First-principles data

According to r²SCAN+rVV10, the (0001) surface of Y4N3 [R-3m] (ending in Y over N) has a cleavage energy of 177.5 meV/Å² and a tensile surface stress averaged over directions of 0.9 N/m.
According to r²SCAN+rVV10, the (0001) facet of MoS2 (molybdenum disulfide) [P63/mmc] (terminated by S over Mo) has a cleavage energy of 15.8 meV/Å² and a tensile surface stress averaged over directions of 0.0 N/m.
At the r²SCAN+rVV10 level, the (0001) surface of Sn4Te5 [P-3m1] (ending in Te over Sn) shows a cleavage energy of 21.3 meV/Å² and a tensile surface stress averaged over directions of 0.3 N/m.
At the r²SCAN+rVV10 level, the (001) facet of Sb3Se4 [C2/m] (terminated by Se over Sb) shows a cleavage energy of 18.8 meV/Å² and a tensile surface stress averaged over directions of 0.2 N/m.
According to r²SCAN+rVV10, the (010) facet of Ba(OH)2·H2O [Pmc21] (terminated by OH over 2 H) has a cleavage energy of 45.0 meV/Å² and a tensile surface stress averaged over directions of 0.4 N/m.
According to r²SCAN+rVV10, the (0001) facet of SrBi2O4 (strontium bismuth oxide) [R-3m] (terminated by BiO over O) has a cleavage energy of 18.4 meV/Å² and a tensile surface stress averaged over directions of 0.2 N/m.
At the r²SCAN+rVV10 level, the (100) facet of Bi2OS2 [C2/m] (terminated by S over Bi) shows a cleavage energy of 30.7 meV/Å² and a tensile surface stress averaged over directions of -0.1 N/m.
According to r²SCAN+rVV10, the (001) facet of orthorhombic copper monotelluride (terminated by Te over Cu) has a cleavage energy of 22.6 meV/Å² and a tensile surface stress averaged over directions of 0.1 N/m.
According to r²SCAN+rVV10, the (0001) facet of 2H-tungsten ditelluride (terminated by Te over W) has a cleavage energy of 24.7 meV/Å² and a tensile surface stress averaged over directions of 0.0 N/m.
At the r²SCAN+rVV10 level, the (0001) facet of Ca2N (dicalcium nitride) [R-3m] (terminated by Ca over N) shows a cleavage energy of 70.5 meV/Å² and a tensile surface stress averaged over directions of -0.2 N/m.
According to r²SCAN+rVV10, the (0001) facet of Bi6SiTe10 [R-3m] (terminated by Te over Bi, Te, Bi, Te, Te, Bi, Te and Si) has a cleavage energy of 19.6 meV/Å² and a tensile surface stress averaged over directions of 0.2 N/m.